monoclinic Ga1 Nb2 O8 Sc1 in No. 8 | r²SCAN | formation energy from the elements: -2.94 eV atom⁻¹
Hf2CSe MAX phase | r²SCAN | degree of current spin polarization (negative when minority-spin dominated): 0.00 % | smallest principal plasma frequency: 2.65 eV | largest principal plasma frequency: 3.46 eV | ρλ figure of merit: 33.1 10⁻¹⁶ Ω m² | resistivity × electron MFP, best axis: 27.6 10⁻¹⁶ Ω m² | resistivity times electron mean free path along the axis where the product is largest: 55.3 10⁻¹⁶ Ω m²
monoclinic Ca1 Sn1 Te2 in No. 12, (31-1) facet | r2SCAN+rVV10 | E_surf: 0.36 J/m²
cubic Cd6 Cu7 in No. 217 | r²SCAN | formation energy from the elements: 0.04 eV atom⁻¹
orthorhombic Pb1 Sn2 Te3 in No. 36 | HSE06 | computed E_g: 0.72 eV
NaBaBr3 in Pnma | r²SCAN | elastic shear modulus: 12 GPa | modulus of elasticity: 32 GPa
hexagonal Ni1 O3 Ra1 in No. 194, temperature: 300 | r2SCAN+U | largest eigenvalue of κ_lat (r2SCAN+U, phonon BTE, T = 300 K): 55.28 W/m·K | r2SCAN+U BTE mean phonon thermal conductivity at room temperature neglecting phonon-isotope scattering: 22.46 W/m·K | 4-phonon to total scattering rate ratio τ_4ph⁻¹/τ_tot⁻¹ for heat-carrying modes (phonon BTE, r2SCAN+U, 300 K): 11.8 % | phonon mean free path at 50% cumulative lattice thermal conductivity at room temperature (BTE, r2SCAN+U): 38.3 nm | r2SCAN+U phonon thermal conductivity in the a direction at room temperature from Boltzmann transport theory: 3.29 W/m·K | lattice contribution to the thermal conductivity along b at room temperature (Peierls–Boltzmann equation, r2SCAN with a Hubbard U correction): 3.29 W/m·K
tetragonal La1 Ni1 Si1 in No. 109, (110) facet, spin polarization neglected | r²SCAN | workfunction: 3.32 eV
CuAuWTe4 in P-42c | r²SCAN | formation energy from the elements: -0.06 eV atom⁻¹
orthorhombic Pt1 Sb3 Th1 in No. 57, (100) facet | r²SCAN | workfunction: 4.48 eV
hexagonal Ba3 Hf1 S9 Ta2 in No. 194 | r²SCAN | magnetization M: 0.00 μ_B/atom
hexagonal Bi1 In1 Sn1 in No. 194 | r2SCAN+rVV10 | formation energy from the elements: 0.04 eV atom⁻¹